DFT results

- polar orthorhombic (Pca21) HfO2 with Al on 12.5% of the cation sites and compensating vacancies on 3.12% of the O sites, with the dopants clustered on neighbouring sites, stress-free, Hf28Al4O62 cell: r2SCAN+rVV10 (remark: not checked against measurements) bulk modulus K (VRH) 196 GPa, shear modulus (Voigt–Reuss–Hill average) 100 GPa
- bare Cu(111) surface, Br atom (bonded to Ti, and to Cu of the surface; one of 2 alike) of intact adsorbed TiBr4, coverage 1.14 × 10¹⁴ cm⁻²: r2SCAN ΔSCF on r2SCAN+rVV10 geometries (remark: its lab check passed, but had no case like this) Br 3d5/2 binding energy (referenced to the Fermi level, calibrated to one measured line) 68.87 eV
- Ge(100)-(2×1), with one OH and one H on each dimer, and every OH on the same side of the row, band of the O-H stretch of OH bonded to Ge (the higher in wavenumber of 2 such; one mode per cell) at the reacting site after the step O-H* + HfCl4 → O-HfCl3* + HCl, 1.3 nm² cell: r2SCAN+rVV10 (remark: not checked against measurements; this method's intensities are noisy on Si and Ge, and weak ones by twofold or more; the product may have lower forms) IR intensity per cell with the field normal to the surface 19 km/mol
- interstitial O2 molecule in amorphous In-Ga-Zn oxide (In:Ga:Zn = 4:1:1), cavity-adjacent position occupied in the 0 charge state by spin-triplet O2, with a 2.59 Å In–O bond and the second O uncoordinated by metal: HSE06 (relaxed in HSE06) (remark: a learned potential made the glass; not checked against measurements, and a related check on crystals missed; one site in one model) charge-state transition level (0/-2) under the CBM 0.50 eV, charge-state transition level (0/-1) under the CBM 0.78 eV, charge-state transition level (-1/-2) under the CBM 0.23 eV